the reaction CH2* → CH* + H* on Ru/Si-terminated CsCl-type RuSi(110)
functional: rev-vdW-DF2
remark: not checked against measurements
reaction energy (each species adsorbed separately): 0.05 eV

reaction Ru(dmpd)* → Ru* + dmpd* on Ru(0001), dmpd: 2,4-dimethylpentadienyl
functional: r²SCAN+rVV10//rev-vdW-DF2
remark: this method puts whole depositions too far uphill
reaction energy (each species adsorbed separately): -0.37 eV

elementary step CNH* → NH* + C* on Mo5Si3(110) with Si termination
functional: RPBE//rev-vdW-DF2
remark: not checked against measurements
reaction energy (each species adsorbed separately): -0.39 eV

the reaction Al(N(CH3)2)3I* → Al(N(CH3)2)2I* + N(CH3)2* on Al/Sc-terminated Al3Sc(111)
functional: rev-vdW-DF2
remark: this method puts whole depositions too far uphill
reaction energy (each species adsorbed separately): -0.12 eV

dissociation of adsorbed CHOH into adsorbed CH and OH on the Si-terminated Mo3Si(110) surface
functional: RPBE//rev-vdW-DF2
remark: not checked against measurements
reaction energy (each species adsorbed separately): -1.09 eV

the reaction H2O* + F* → HF* + OH* on Al-terminated θ-CuAl2(001)
functional: r²SCAN+rVV10//rev-vdW-DF2
remark: not checked against measurements
reaction energy (each species adsorbed separately): 0.49 eV

clean molybdenum (110) surface, reaction Mo(cht)(CO)3 → Mo(cht)(CO)3* (between the inhibitors; Mo(cht)(CO)3 = tricarbonyl(cycloheptatriene)molybdenum) at a full inhibitor layer of ethanol (bound by EtOH → C2H5O* + ½ H2; 5.9 per nm²), less one molecule per cell,, in-plane cell area 1.54 nm²
functional: rev-vdW-DF2//r²SCAN+rVV10
remark: not checked against measurements; the inhibitors move aside, over an unknown barrier; the reference layer relaxed to a lower form
reaction energy (from the separated reactants to the adsorbed products): -3.58 eV

decomposition SiHI2* → SiHI* + I* over Si-terminated PtSi(011), indexed with b < a < c
functional: optB88-vdW//rev-vdW-DF2
remark: not checked against measurements
reaction energy (each species adsorbed separately): -0.38 eV

*Al(CH3)2Cl2 + *CoCl → *Al(CH3)Cl2 + *Co(CH3)Cl on the mixed Al/Co-terminated CoAl(110) surface
functional: rev-vdW-DF2
remark: this method puts whole depositions too far uphill; a bond is so stretched that an adsorbate may be little more than its pieces; a pose with a barely broken bond is lower; the program warned about an electronic state
reaction energy (each species adsorbed separately): 0.44 eV

amorphous SiO2 with 4.1 OH per nm², reaction O-H* + SiCl4 → O-SiCl3* + HCl, 1.45 nm² cell
functional: r²SCAN+rVV10
remark: not checked against measurements; one patch of a glass that a learned potential made; the slab has a lower form
reaction energy (from the separated reactants to the adsorbed products): -0.69 eV
reaction energy (from the separated reactants to the separated products): -0.32 eV
desorption energy of the gaseous product: 0.37 eV

hydrogenated a-Si containing 10 atomic percent hydrogen (represented by H12Si108), reaction Si-H + HF → Si-F + H2 of one molecule with one Si-H bond, at one 1.49 Å bond picked for a low transition state, with the attacked Si bonded to H at 1.49, H at 1.49, Si at 2.30 and Si at 2.30 Å, and the leaving H to Si at 1.49 Å, the 2nd of 2 such
functional: PBE0-D3(BJ) on r²SCAN+rVV10 geometries
remark: the same calculation in r2SCAN+rVV10 missed its lab check on reaction energies; a learned potential made the glass; some cells of the glass have a lower form
reaction energy (from the free gas and the empty glass, with the by-product removed to the gas, negative if favourable): -0.78 eV

C2H2* → 2 CH* on C-precovered Rh(111) (4.0 C/nm²), slab cell with a surface area of 1.01 nm²
functional: optB88-vdW//rev-vdW-DF2
remark: not checked against measurements
reaction energy (each species adsorbed separately): -0.16 eV

PH* → H* + P* on Al/Ir-terminated IrAl(110)
functional: RPBE//rev-vdW-DF2
remark: not checked against measurements
reaction energy (each species adsorbed separately): -0.48 eV

HN(CH3)2(ads) → N(CH3)2(ads) + H(ads) on TiSi(210) (Si termination, b < c < a setting)
functional: optB88-vdW//rev-vdW-DF2
remark: not checked against measurements
reaction energy (each species adsorbed separately): 0.35 eV

the reaction CH3CCH* → CH3C* + CH* on Al/Rh-terminated RhAl(110)
functional: RPBE//rev-vdW-DF2
remark: not checked against measurements
reaction energy (each species adsorbed separately): 1.45 eV

Ta(NH2)F3* dissociation to Ta(NH)F3* + H* over ε-TaN(10-11) with N termination
functional: rev-vdW-DF2
remark: this method puts whole depositions too far uphill
reaction energy (each species adsorbed separately): -1.11 eV

elementary step CH2CH* + * → CH2C* + H* on C54-TiSi2(111) with Si termination
functional: rev-vdW-DF2
remark: not checked against measurements
reaction energy (each species adsorbed separately): 0.31 eV

β-Si3N4(0001) slab with surface densities of 6.0 nm⁻² for Cl and 6.0 nm⁻² for NH, reaction Cl* + BuSH → SBu* + HCl (BuSH = butanethiol), in-plane cell area 1.50 nm²
functional: optB88-vdW//r²SCAN+rVV10
remark: not checked against measurements
reaction energy (from the separated reactants to the adsorbed products): -0.11 eV
reaction energy (from the separated reactants to the separated products): 0.15 eV
desorption energy of the gaseous product: 0.27 eV

the reaction RhCl(CO)* → RhCl* + CO* on Si-terminated MnP-type RhSi(011) (axes b < a < c)
functional: RPBE//rev-vdW-DF2
remark: this method puts whole depositions too far uphill
reaction energy (each species adsorbed separately): 0.66 eV

the reaction Ti(C2H5)CpCl2* → TiCpCl2* + C2H5* on Al-terminated γ-TiAl(110)
functional: optB88-vdW//rev-vdW-DF2
remark: this method puts whole depositions too far uphill
reaction energy (each species adsorbed separately): -0.61 eV

W(110) with 0.9 F per nm² on its terrace, etch step *WO2 + *F → WO2F(g) (the W is an adatom, and takes F from the terrace), 1.13 nm² cell
functional: r²SCAN+rVV10
remark: not checked against measurements; the open-shell product is less sure
reaction energy (to the separated products): 5.48 eV
desorption energy of the gaseous product: 5.64 eV

CCCC* → CCC* + C* on Co/Si-terminated CoSi(100)
functional: rev-vdW-DF2
remark: not checked against measurements; the surface itself rearranges
reaction energy (each species adsorbed separately): 0.33 eV

the reaction Nb(N(CH3)2)2* + H* → Nb(N(CH3)2)* + HN(CH3)2* on Si-terminated NbSi2(10-12)
functional: RPBE//rev-vdW-DF2
remark: this method puts whole depositions too far uphill
reaction energy (each species adsorbed separately): -0.06 eV

clean (110) face of SnO2 in the tetragonal rutile structure, etch step HBr(g) → Br (on 1 Sn) + H (on 1 O) (HBr splitting its H-Br bond, starting over Sn and O), A_cell = 1.29 nm²
functional: HSE06-D3(BJ)//r²SCAN+rVV10
remark: not checked against measurements; sensitive to the slab's thickness
reaction energy (from the separated reactants to the product): -2.70 eV